First-principles data

At the r²SCAN with HSE06 band edges level, a scandium vacancy (VSc) in double perovskite Ba2ScTaO6 (under the most favorable growth conditions for the defect) shows a ΔHf (EF = E_VBM + Eg/2) of 0.67 eV.
According to r²SCAN+rVV10 with HSE06 band edges, Bi on In's site in BiInS3 in P21/m (in the growth that favours it most) (remark: further charges may be stable) has a ΔHf (EF = E_VBM + Eg/2) of 0.19 eV.
According to r²SCAN with HSE06 band edges, aluminum at the magnesium position (AlMg) in Mg2GeSiN4 in No. 31 (under the most favorable growth conditions for the defect) has a ΔHf (EF = E_VBM + Eg/2) of 0.55 eV.
At the r2SCAN level, the (01-11) surface of Ba5V5O14 in P-3m1 (ending in Ba over Ba and O, from the bulk band edges) shows an ionization potential (IP) of 1.89 eV.
At the r2SCAN level, the (110) surface of Ba5Ag2 in C2/c (ending in Ba over BaAg) shows an outward relaxation of surface Ba atoms relative to the slab center of -0.40 Å.
According to DD-RSH-CAM, lithium at the magnesium position (LiMg) in MgZn2Se3 in No. 9 (remark: further charges may be stable) has a charge-state transition level (+1/−1) referenced to the VBM of 0.51 eV and a charge-state transition level (+1/−1) under the CBM of 3.01 eV.
According to r2SCAN, the (101) surface of T′-La2PdO4 in I4/mmm (ending in half a plane of PdO over O) has an azimuthally averaged tensile surface stress of 0.7 N/m.
According to HSE06, N on Al's site in 4H-AlN in P63mc (site 2a at 0 0 0) (remark: further charges may be stable) has a charge-state transition level (+2/+1) referenced to the VBM of 1.45 eV, a charge-state transition level (+2/+1) under the CBM of 3.85 eV, a charge-state transition level (+1/0) referenced to the VBM of 2.20 eV, a charge-state transition level (+1/0) under the CBM of 3.11 eV, a charge-state transition level (0/−1) referenced to the VBM of 2.90 eV and a charge-state transition level (0/−1) under the CBM of 2.41 eV.
According to r²SCAN+rVV10 with HSE06 band edges, Pr on Zn's site in Mg4ZnSe5 in R3m (in the growth that favours it most) (remark: further charges may be stable) has a ΔEf(q = +1) with the Fermi energy at the VBM of -0.71 eV, a ΔEf(q = 0) with the Fermi energy at the VBM of 2.23 eV and a ΔEf(q = -1) with the Fermi energy at the VBM of 5.53 eV.
At the r2SCAN level, a (11-20) slab of TmCo3B2 in No. 191 (terminated by TmCoB2 over 2 Co) shows a work function Φ of 3.33 eV.
According to HSE06, a (100) slab of double perovskite Ba2MgUO6 (terminated by a half layer of Ba2O2 over MgUO4, from the bulk band edges) has an EA of 0.99 eV.
According to r²SCAN+rVV10, a randomly mixed alloy of PbxSc1−xS (x = 0.233) in No. 8 (remark: The cell didn't keep the structure that is given, since its atoms moved up to 2.8 Å from their sites, the atoms of one kind of site moved 0.88 Å together and it was strained by 17%, so its values are those of a distorted form) has a formation enthalpy of -1.78 eV per atom.